Computed values

When K2VNbS6 [P4/m] (at 6 GPa) is calculated with PBEsol, the calculated band gap Eg is 0.00 eV.
We ran GW (G₀W₀@PBE) on C5Si [P3m1] and found that its calculated band gap Eg is 2.10 eV.
When GeSi4C4Sn [P3m1] is calculated with r2SCAN+rVV10, the calculated band gap Eg is 0.00 eV.
When ScInO3 [P6_3/mmc] is calculated with GW (G₀W₀@PBE), the calculated band gap Eg is 3.59 eV.
We ran HSE06@PBE on cadmium diphosphate [C2/m] (under 3 GPa pressure) and found that its calculated band gap Eg is 4.97 eV.
Experiment gives ZrO2 (P42/nmc) a band gap of 5.8 eV (tetragonal). We ran GW (G₀W₀@PBE) on zirconium(IV) oxide [P4_2/nmc] and found that its calculated band gap Eg is 5.58 eV.
We ran GW (G₀W₀@PBE) on CdHgBr4 [P-4m2] (-0.75% biaxial strain in the (001) plane) and found that its calculated band gap Eg is 3.18 eV.
We ran HSE06@PBE on Al3Ga2InAs6 [P31m] and found that its calculated band gap Eg is 1.50 eV.
When Al3NP2 [P3m1] is calculated with B3LYP, the calculated band gap Eg is 1.46 eV.
Experimentally, FeVO4 (P-1) has an optical gap of 2.1 eV. We ran LDA on iron orthovanadate [Cmcm] and found that its calculated band gap Eg is 0.00 eV.
When Sn2TiHfO8 [I-42m] is calculated with LDA, the calculated band gap Eg is 2.30 eV.
When ordered Al0.5Ga0.5N [P3m1] is calculated with HSE06, the calculated band gap Eg is 3.91 eV.